r2SCAN+rVV10 run on α-cristobalite SiO2(101) with 4.9 Si-H per nm², etch step (*O)3SiH + HF(g) + HF(g) → (*O)3SiF + HF(g) + H2(g) (HF replacing H, with a second HF as the proton's relay), 1.63 nm² cell finished: E_HOMO (slab, before reaction, vs. vacuum) = -8.13 eV, pre-reaction lowest unoccupied energy level of the slab with respect to vacuum = -0.74 eV, change Δp in the outward component of the cell's electric dipole moment from the starting surface to the activated complex = -0.03 e Å
r2SCAN+rVV10 run on otherwise chlorine-covered, 2×1-reconstructed (001) surface of silicon, reaction AsH2C(CH3)3(g) → AsHC(CH3)3* + H* (dissociative adsorption) at the two atoms of one dimer (bare Si and bare Si), slab area 2.36 nm² per cell (remark: its k-points omit Γ, so the gap may be too wide) finished: pre-reaction HOMO level of the slab relative to E_vac = -6.06 eV, lowest unoccupied energy level of the starting slab with respect to vacuum = -4.90 eV